Calculated properties

formula, symmetry, case, theory, result, experimental value
indium(II) sulfide, Pnnm, -, HSE06, calculated band-gap energy 2.53 eV, band gap = 1.9 eV (orthorhombic)
BNSc3, P-3m1, -, r2SCAN, mass per unit volume 3.54 g cm⁻³; cohesive energy (E_coh) 5.73 eV atom⁻¹; DOS at EF 0.46 per eV per atom, -
AgMgNaPdSb2, Pmm2, -, r²SCAN+rVV10, reflectance difference between polarizations at 633 nm 14 points; redness minus yellowness (a* − b*) 59, -
(100)-oriented AlGaH2Nb2Ti4 surface, Amm2, -, PBEsol, surface energy per unit area 2.15 J/m², -
Cs5SnAs2P, P21/c, -, r²SCAN+rVV10, G-modulus 10 GPa; Young's modulus of elasticity 24 GPa, -
Nb2B, Cmcm, -, r2SCAN, mean atomic volume 13.7 Å³/atom, -
Al2N4TiZn, Pc, -, r2SCAN, G-modulus 91 GPa; Young's modulus of elasticity 236 GPa, -
trigermanium tetranitride, P31c, -, r2SCAN, "lattice thermal conductivity along the most conductive direction at 300 K (BTE, r2SCAN) 59.23 W/(m·K)", -
BPO4, I-4, temperature: 300, "Boltzmann equation in PET-MAD, on a structure that the potential relaxed and DFT didn't", "average lattice thermal conductivity at 300 K from the Boltzmann transport equation with a machine-learned potential 44.59 W/(m·K); κL along the highest-κL direction (BTE, MLIP, 300 K) 47.10 W/(m·K); lowest principal lattice thermal conductivity (LTC) at 300 K from a phonon BTE calculation with a machine learning potential (MLP) 39.59 W/(m·K); κph anisotropy ratio (max/min, 300 K, MLFF + BTE) 1.19; Tr(κL)/3 of the isotope-pure crystal at 300 K from the phonon Boltzmann equation with an ML interatomic potential 44.79 W/(m·K); average phonon linewidth as a percentage of frequency at 300 K from a BTE calculation with a machine learning potential (MLP) 0.73 %", -
EuF8HfLi2, I-4, -, HSE06, calculated band-gap energy 3.23 eV, -
half-Heusler niobium iron antimonide, -, "temperature: 300, bands: hse06, carriers: electrons, doping: 19", phonons at Γ and the response to a field (r²SCAN), ε_static as supplied to AMSET 40.9; effective POP energy 44 meV, -
AsBeP, P41212, -, HSE06, magnetic moment 0.00 μB/atom, -